DFT results

Within transition-state theory on r2SCAN+rVV10, the reaction Si-O + NH3 → Si-NH2 + H-O of one molecule with one Si-O bond in amorphous TiSi2O6 (at one 1.61 Å bond picked for a low product, with the attacked Si bonded to 4 O, and the leaving O to 1 Si and 1 Ti at an angle of 159° to the bond) (remark: not checked against measurements; a learned potential made the glass; other bonds change too; may be several orders of magnitude too high; the search is unsure in glasses with a metal; the highest of 3 saddles; rough, as the saddle's unstable mode wasn't resolved; includes a lasting rearrangement of the glass; no tunnelling or back reaction) is found to have a log10 per-bond rate (s⁻¹, equilibrated with 1 bar of gas, 25 °C) of 3.5.